compound	symmetry	case	theory	remark	result
CaMg₆Y	P4/mmm	neutral Y antisite on the Mg site (YMg) (site 2 of 2), 32-atom cell	GGA-PBEsol	-	DOS within ~0.4 eV of EF 0.778 states/eV per atom
VPd₆Sb	P4/mmm	neutral Pd vacancy defect (Va_Pd) (next to 8 Pd and 4 Sb), 32-atom cell	r²SCAN+D3(BJ)-ATM	-	DOS within ~0.4 eV of EF 0.684 states/eV per atom; spin polarization ratio near the Fermi energy 44.45 %; M_tot per cell 7.957 μB; largest single-site spin moment (m_max) 1.988 μB
TiWNi₂Si₂	P2₁/m	-	LDA	-	DOS within ~0.4 eV of EF 0.630 states/eV per atom
Ca₂HfPt₄Ga₃	P4̄m2	-	optB88-vdW	-	DOS within ~0.4 eV of EF 0.514 states/eV per atom
Ni₈In₃AuZn₄	Immm	-	EV93	-	DOS within ~0.4 eV of EF 0.471 states/eV per atom
W₂V₂S₅Te₃	Pm	-	LDA	-	DOS within ~0.4 eV of EF 0.569 states/eV per atom
Y2Pt3NiGe4	C222	La substituting for Y, 1 in 6	optB88-vdW	doubtful: the cell isn't fully relaxed	DOS within ~0.4 eV of EF 0.564 states/eV per atom
MgRhPdGa	F4̄3m	neutral Pd vacancy defect (VPd), 32-atom cell	HSE	-	DOS within ~0.4 eV of EF 0.287 states/eV per atom
MgLaRu₂Ge₂	P4mm	neutral Ge antisite on the Mg site (GeMg), 24-atom cell	optB88-vdW	-	DOS within ~0.4 eV of EF 0.465 states/eV per atom
InBi	P4/nmm	-	r²SCAN+rVV10	-	DOS within ~0.4 eV of EF 0.276 states/eV per atom
Mg₂PtGaO₆	R3	-	vdW-DF3-opt2	-	DOS within ~0.4 eV of EF 0.440 states/eV per atom
Co₂HfSi₂	I4/mmm	substitutional La impurity at the Hf site (LaHf), 1 in 5	HSE	-	DOS within ~0.4 eV of EF 0.284 states/eV per atom
Sn₅Si₄Ge	Cm	-	optB88-vdW	-	DOS within ~0.4 eV of EF 0.097 states/eV per atom
Mg₄La₃Sc	P4/mmm	substitutional Li impurity at the Mg site (LiMg) (9-fold site), 12.5% Li	r²SCAN	-	DOS within ~0.4 eV of EF 1.039 states/eV per atom
Pt₂In₃	P3̄m1	substitutional Cr impurity at the In site (CrIn) (6-fold site), 1 in 18	GGA-PBEsol	doubtful	DOS within ~0.4 eV of EF 0.302 states/eV per atom; M_tot per cell 4.024 μB; largest single-site spin moment (m_max) 3.422 μB
CaPt₃P	Pm	neutral Pt vacancy defect (VPt) (9-fold site), 30-atom cell	r²SCAN	-	DOS within ~0.4 eV of EF 0.425 states/eV per atom